r²SCAN gives MoNb in Cmmm, orthorhombic a ΔH_f of -0.08 eV atom⁻¹.
SCAN gives In2PSb in P3m1 (remark: doubtful: it includes the strain energy of another functional's geometry) a ΔH_f of -0.18 eV atom⁻¹.